Calculations on monoclinic Th₂PAsO [P2/m, No. 10] with DFT (PBEsol) yield a mass density of 8.622 g/cm³, a mean NN distance of 2.581 angstrom, a unit cell dimension a of 6.993 angstrom, a unit-cell edge length b of 4.223 angstrom, a c lattice constant of 7.650 angstrom and a conventional-cell β of 92.45 deg. Calculations on a neutral Pd vacancy (site 1 of 3) in tetragonal intermetallic Sr₂Pd₄Zn₃Al [P4̄m2, No. 115] (30-atom cell, from the pure elements) with r2SCAN+rVV10 yield a defect formation enthalpy ΔHf of 1.6 eV. With DFT (PBEsol), we obtain for substitutional Si on the Al site in tetragonal intermetallic MnCo₂Al [P4/mmm, No. 123] (1 in 8) a ΔE_sub of -0.6 eV. Calculations on a neutral H interstitial in MgIr3 [I4/mmm] (32-atom cell, Ir-rich) with r2SCAN+SOC (remark: doubtful: it includes the strain energy of another functional's geometry) yield a defect formation enthalpy ΔHf of 0.4 eV. With DFT (PBEsol), we obtain for Hf substituting for Sc in Y4ScAs5 [I4/m] (1 in 4) a ΔE_sub of 0.5 eV. With DFT (PBEsol), we obtain for monoclinic Ga₂AlB₂P₅ [Cm, No. 8] a longitudinal wave velocity of the polycrystalline aggregate of 7.675 km/s, a transverse elastic wave velocity in the polycrystal of 4.579 km/s and a Debye temperature from elastic constants of 595.0 K. Calculations on the (100) surface of Na3AuO2 [P42/mnm] (14.5 Å film) with DFT (PBEsol) yield a CBM depth below vacuum of 2.0 eV. Calculations on substitutional Zr on the Hf site in tetragonal intermetallic SrHfPt [P4/nmm, No. 129] (1 in 8) with HSEsol yield a density of states N(E) averaged over approximately EF ± 0.4 eV of 0.709 states/eV per atom. With DFT (PBEsol), we obtain for a slab cut parallel to the (112̄0) plane of cesium potassium gold arsenide (Cs₃K₂AuAs₂) (about 9 Å thick (on the ordered crystal's own axes), with Cu for the outermost Au) an ionization potential of 2.2 eV. With hybrid DFT (HSE06), we obtain for monoclinic Ge₈SnSe₇ [Pm, No. 6] (middle pair) a theoretical energy of the lowest unoccupied state relative to the highest occupied state of 0.000 eV. Calculations on a neutral Tl antisite on the Ba site in hexagonal Ba₂TlPCl₂ [P6̄m2, No. 187] (24-atom cell) with HSE06@PBE yield a theoretical widest band gap in the vicinity of the Fermi level of 0.517 eV, a theoretical energy of the lowest unoccupied state relative to the highest occupied state of 0.517 eV, a net spin magnetization integrated over the cell of 1 μ_B and a largest local spin magnetic moment μ_spin of 0.059 μ_B. Calculations on Te3Se8IO3 [P1] (middle pair) with DFT (PBEsol) yield a minimum I–I separation of 5.257 angstrom. With DFT (r2SCAN), we obtain for tetragonal lanthanum manganese platinum silicide (La₂MnPt₄Si₃) [P4̄m2, No. 115] (remark: not the ground state) a unit cell dimension a of 4.301 angstrom and a c lattice constant of 10.08 angstrom. Calculations on substitutional Te on the P site in hexagonal tungsten iron phosphide (W₂Fe₃P) [P6₃/mmc, No. 194] (1 in 6) with hybrid DFT (HSE06) yield a net spin magnetization integrated over the cell of 48.19 μ_B and a largest local spin magnetic moment μ_spin of 2.796 μ_B. With hybrid DFT (HSE06), we obtain for Nb substituting for Ti (10-fold site) in Ti2PtNiSi2 [R3m] (1 in 8) a theoretical widest band gap in the vicinity of the Fermi level of 1.122 eV and a theoretical energy of the lowest unoccupied state relative to the highest occupied state of 0.000 eV. With DFT (r2SCAN), we obtain for substitutional Ni on the Si site (next to 3 Co, 3 Mo, 1 Ru and 3 Si) in trigonal molybdenum ruthenium cobalt silicide (Mo₃RuCo₂Si₃) [P3m1, No. 156] (1 in 12) a ΔE_sub of 2.0 eV.